[HSE03] rhombohedral intermetallic Mg5Bi in No. 155, (10-10) surface, 4.8 Å slab: computed bandgap energy = 0.00 eV
[PBEsol] wolframite-type FeVO4 in P2/c (remark: not the ground state): computed bandgap energy = 0.00 eV; vs experiment: FeVO4 (phase I, P-1): band gap 2.1 eV
[HSE03] tetragonal intermetallic AgIn8 in No. 139: computed bandgap energy = 0.00 eV
[HSE06] rhombohedral intermetallic Y4Ag2ZnAl in No. 166, (10-10) surface, 7.3 Å slab: computed bandgap energy = 0.00 eV
[r²SCAN] Pd5AgSn3 in P63/mcm, (10-10) surface, 13.7 Å film: computed bandgap energy = 0.00 eV
[HSE06] tetragonal intermetallic W2IrPt in No. 123, (110) surface, 5.8 Å slab: computed bandgap energy = 0.00 eV
[r²SCAN-L] monoclinic platinum nickel silicide (PtNi3Si4) in No. 11, (010) surface, 8.5 Å slab: computed bandgap energy = 0.00 eV
[HSEsol] tetragonal AgZnPO4 in No. 82, (100) surface, 5.1 Å slab: computed bandgap energy = 3.91 eV